[PBEsol] Si5C (Cmc21), O substituting for C, 1 in 6: electronic DOS in a window of about ±0.4 eV centered on the Fermi energy = 0.126 states/eV per atom
[r2SCAN] Ag1 Au1 Zr2 (I4/mmm): mean atomic volume = 19.5 A^3/atom
[HSE06] Mg6MnGa2 (P-62m), (10-10) surface, 6.9 Å film (remark: not the ground state): electronic DOS in a window of about ±0.2 eV centered on the Fermi energy = 0.425 states/eV per atom, spin polarisation near the Fermi level = -10.20 %, highest spin moment of any atom = 4.555 Bohr magnetons
[revTPSS] α-Li2O: calculated largest eigenvalue gap in the neighborhood of the Fermi level = 4.970 eV, calculated E_gap (HOMO-LUMO) = 4.970 eV; vs experimental value: band gap = 8.0 eV (single crystal)
[EAM (force field)] TaW (Fd-3m), (311) surface, 5.8 Å film: surface energy per unit area = 2.80 J/m2
[HISS] ZrNH (F-43m), (110) surface, 5.3 Å film: calculated minimum direct band gap = 2.444 eV
[HSE06] Fe1 Ni2 (P-62m), cobalt-for-iron substitution (site 1 of 2), 1 of 9 replaced (remark: doubtful: the cells may be in different spin or electronic states, so their differences needn't come from the stated change): electronic DOS in a window of about ±0.4 eV centered on the Fermi energy = 0.237 states/eV per atom, spin polarisation near the Fermi level = 4.77 %, total magnetic moment per cell = 41.23 Bohr magnetons, highest spin moment of any atom = 3.402 Bohr magnetons
[BEEF-vdW] CaMg5P4 (P-3m1), (11-20) surface, 6.3 Å film: ionization potential = 4.80 eV
[WC] Be1 Cd1 Se2 (100) surface (Pmn21), d_slab = 5.8 Å (remark: doubtful: it includes the strain energy of another functional's geometry): surface energy per unit area = 0.52 J/m2
[HSE06] Ge3 Se2 Sn2 Te3 (11-20) surface (R3m), d_slab = 6.3 Å: surface energy per unit area = 0.30 J/m2
[PBEsol] Ag3 Pt1 (Pm-3m): electronic DOS in a window of about ±0.2 eV centered on the Fermi energy = 0.343 states/eV per atom, average v_F = 8.386 10⁵ m/s
[r2SCAN] C4 Si1 Ti2 W1 (Pm), germanium-for-carbon substitution (next to 1 Si, 2 Ti and 1 W), 1 of 16 replaced: unit cell dimension a = 5.784 Å, cell length b = 3.245 Å, c = 10.85 Å, average distance from the impurity site to the 4 nearest atoms = 2.413 Å, lattice volume change on a per-atom basis = 3.132 %